α-cristobalite SiO2(101) with a single-silanol density of 4.9 nm⁻², band of the bend of OH bonded to Si (mixed with the motion of the slab's own bonds; the lower in wavenumber of 2 such; one mode per cell) at the reacting site after the step O-HfBr3* + NH3 → O-HfBr2(NH2)* + HBr (earlier: HfBr4 binds at O-H and loses Br as HBr), 1.6 nm² cell; rev-vdW-DF2 (remark: not checked against measurements; the product may have lower forms; less sure, as it couples to atoms that were held); out-of-plane IR intensity per cell: 86 km/mol